In₃NiRh₂ (P3̄m1, no. 164)
functional: PBEsol
K0: 162 GPa

Pb₂MnZr₆ (P6̄2m, no. 189)
functional: r2SCAN
K0: 104 GPa

Ba4CuZn (P4/mmm)
functional: PBEsol
K0: 17 GPa

Y6AlSb2 (P-62m)
functional: PBEsol
K0: 62 GPa